Calculated properties

| crystal | symmetry | case | functional | RPBE adsorption energy of H [eV] | RPBE adsorption energy of N [eV] | hydrogen adsorption energy minus nitrogen adsorption energy calculated with the RPBE functional [eV] |
|---|---|---|---|---|---|---|
| Fe₃Pt | P4/mmm, no. 123 | (104) facet, slab: large | RPBE | -0.57 | -0.58 | 0.01 |